DFT results

| Formula | Symmetry | System | Theory | Remark | Binding energy E_b of the defect pair (negative for attraction) [eV] |
|---|---|---|---|---|---|
| Si7P | R-3m, #166 | close dopant pair | MACE-MPA-0 (machine-learned potential) | - | 0.370 |
| In8O11N | P1, #1 | dopant pair: middle | r²SCAN+rVV10 | doubtful: it includes the strain energy of another functional's geometry | 0.199 |
| ordered Ga3Al6P1.5As6.5Si | P3, #143 | far configuration | DFT (PBE) | doubtful: it includes the strain energy of another functional's geometry | -0.131 |
| Ag16Cd2Na9 | P-62m, #189 | far configuration | r2SCAN meta-GGA | doubtful | -0.040 |
| Si9C8N | Cm, #8 | dopant pair: middle | DFT (PBE) | doubtful: it includes the strain energy of another functional's geometry | 0.086 |
| Nb8As5P2Se | P1, #1 | close dopant pair | DFT (PBEsol) | doubtful: it includes the strain energy of another functional's geometry | 0.057 |
| ZnAl11W2Nb2 | Immm, #71 | dopant pair: middle | r²SCAN+SOC | doubtful: it includes the strain energy of another functional's geometry | 0.130 |
| In5SiGa2Te2Se6 | P3m1, #156 | close dopant pair | SevenNet-l3i5+D3(BJ) (machine-learned potential) | - | -0.084 |
| In2Ga9GeAs12 | P3m1 | far pair | revPBE+D3(BJ) | doubtful: it includes the strain energy of another functional's geometry | 0.115 |
| BC15 | - | 2D sheet, dopant pair: middle | MACE-MPA-0 (machine-learned potential) | - | 0.016 |